r2SCAN predicts that Cs3AmF7 [Cm] has a Cs 5p PDOS per atom integrated over occupied states of 5.9, a normalized first moment of the occupied Cs 5p projected density of states about the VBM of -6.06 eV, an Am 6d PDOS per atom integrated over occupied states of 1.1, a normalized first moment of the occupied Am 6d projected density of states about the VBM of -3.36 eV, an Am 5f PDOS per atom integrated over occupied states of 5.7 and a normalized first moment of the occupied Am 5f projected density of states about the VBM of -0.92 eV.
r2SCAN predicts that Sc2Ni6Al [P-3m1] has a Sc 3d PDOS per atom integrated over occupied states of 1.9, a centroid of the occupied Sc 3d PDOS (EF = 0) of -2.27 eV, a Ni 3d PDOS per atom integrated over occupied states of 8.9, a centroid of the occupied Ni 3d PDOS (EF = 0) of -1.88 eV, an Al 3p PDOS per atom integrated over occupied states of 2.6 and a centroid of the occupied Al 3p PDOS (EF = 0) of -3.41 eV.
r2SCAN predicts that SnSiF6 [Fm-3m] has a F 2p PDOS per atom integrated over occupied states of 5.6 and a normalized first moment of the occupied F 2p projected density of states about the VBM of -3.62 eV.
r2SCAN gives Fe2Ir [C2/m] a Fe 3d PDOS per atom integrated over occupied states of 6.6, a centroid of the occupied Fe 3d PDOS (EF = 0) of -3.03 eV, an Ir 5d PDOS per atom integrated over occupied states of 8.1 and a centroid of the occupied Ir 5d PDOS (EF = 0) of -3.54 eV.